DFT results

Task: estimate the HSE06 ΔSCF result for an O atom (bonded to 4 Al at 1.88 to 2.02 Å; 4.5 Å from the defect's centre; 2.8 Å into the amorphous Al2O3 from the interface at the Si face (0001) of 4H-SiC) at interstitial H (charge +1; 1.2 Å into the amorphous Al2O3 from the interface at the Si face (0001) of 4H-SiC) in a stack of Al2O3 film on (0001)-oriented 4H-SiC (remark: atoms' shifts narrowly missed their lab check; one small model of the interface).
Answer: ΔBE (O 1s, same atom, with defect minus without) 0.29 eV

Q: What does HSE06 ΔSCF on r²SCAN geometries give for the tin–calcium complex (Sn_Hf–Ca_Hf) in baddeleyite-type hafnium oxide (charge -2, atom: O with 1 Sn at 1.97 Å, 1 Hf at 2.04 Å and 1 Ca at 2.23 Å, 2.0 Å from the defect) (remark: such values missed their lab check)?
A: The O 1s BE shift referenced to the same crystallographic site in the pristine host is -0.88 eV and the O 1s binding energy minus its site-averaged value in the defect-free lattice is -1.14 eV.

Task: estimate the HSE06 ΔSCF result for an O atom (bonded to 1 Si at 1.67 Å and 2 Al at 1.76 to 1.79 Å; 3.1 Å from the defect's centre; 2.3 Å into the amorphous Al2SiO5 from the interface at the Ga face (0001) of GaN) at a Ga dangling bond (backed by three N) with added Cl (charge 0; 0.1 Å into the GaN from the interface at the Ga face (0001) of GaN) in a stack of Al2SiO5 on (0001)-oriented GaN (remark: atoms' shifts narrowly missed their lab check; one small model of the interface; includes a wider rearrangement of the stack).
Answer: ΔBE (O 1s, same atom, with defect minus without) 0.66 eV

Q: What does PBEsol ΔSCF on r²SCAN+rVV10 geometries give for an O atom (bonded to C, and to Ga of the surface; one of 2 alike) of intact adsorbed CO2 on bare (10-10) face of GaN (θ = 1.01 nm⁻²) (remark: not checked against measurements)?
A: The O 1s binding energy minus that of O bonded to C in gaseous CO2 is -4.81 eV.

Task: estimate the r²SCAN ΔSCF result for an O atom (of a hydroxyl; neighbours Zn at 1.93 Å (which has 5 O), In at 2.08 Å (6 O); H at 0.996 Å; 1.0 Å from the defect) at interstitial H (charge +1; as a hydroxyl; nearest metals In at 2.6 Å, In at 2.6 Å, Zn at 2.7 Å, In at 2.8 Å and In at 3.3 Å) in amorphous oxide with a metal composition of In:Ga:Zn = 10:1:1 (remark: a learned potential made the glass; without the cell's charged background, about 0.2 eV higher per unit of positive charge).
Answer: core-electron binding energy shift ΔCEBE of O 1s from the O mean in the defect-free film 0.90 eV

Q: What does HSE06 ΔSCF on r²SCAN geometries give for the vacancy–lanthanum complex (Vac_Al–La_Al) in corundum (alumina) (charge -3, atom: O with 2 Al at 1.72 to 1.80 Å and 1 La at 2.06 Å, 2.0 Å from the defect) (remark: such values missed their lab check)?
A: The O 1s binding energy shift with respect to the pristine bulk is -2.59 eV.

Task: estimate the r²SCAN ΔSCF result for an O atom (neighbours Zn at 1.97 Å (which has 4 O), Zn at 1.99 Å (4 O), Zn at 2.09 Å (4 O), In at 2.16 Å (5 O)) in amorphous In-Zn oxide (In:Zn = 1:2) (defect-free, quenched sample 4) (remark: not checked against measurements; a learned potential made the glass).
Answer: core-electron binding energy shift ΔCEBE of O 1s from the O mean in the defect-free film 0.16 eV

Q: What does LAK ΔSCF on r²SCAN geometries give for the O atom (of those within 4 Å) whose 1s level changes most at an O vacancy (charge 0) in amorphous oxide with a metal composition of In:Ga:Zn = 2:1:2 (remark: not checked against measurements; a learned potential made the glass; some sites may ionize in a larger cell; some sites include a lasting rearrangement of the glass)?
A: The O 1s ⟨ΔEb⟩ over 27 sites (zero at the mean O binding energy of the film without defects) is -0.01 eV, the XPS binding-energy shift of O 1s from the oxygen average in the defect-free film (lowest value among 27 sites) is -0.52 eV, the O 1s core-level shift (CLS) from the mean O 1s BE of the defect-free film, maximum across 27 sites is 0.48 eV, the site-to-site variation (1σ) in the O 1s core-level shift across 27 sites is 0.26 eV and the mean O 1s binding energy of the 5 sites bound to 2 In, 1 Ga and 1 Zn minus that of all O atoms in the defect-free film is 0.05 eV.